formula & symmetry & theory & result \\
\hline
Ga$_{2}$CuTi$_{3}$ & P4/mmm, no. 123 & DFT (r2SCAN) & Drude plasma energy ħΩ_p 3.13 eV; root mean square (RMS) electron velocity on the Fermi surface 3.46 ×10⁵ m/s; λ × ρ$_{0}$ 18.6 ×10⁻¹⁶ Ω m²; lowest Drude plasma frequency 2.95 eV; largest principal plasma frequency 3.21 eV; ρλ product along the best axis 17.8 ×10⁻¹⁶ Ω m² \\
C6H4Cl2N2NiS & Pmma & r2SCAN+rVV10 & density-of-states mass m$_{d}$* for holes 4.0 m₀; N$_{V}$ (300 K) 2e+20 cm^-3; splitting between the top valence band and the next same-spin band 0.00 eV \\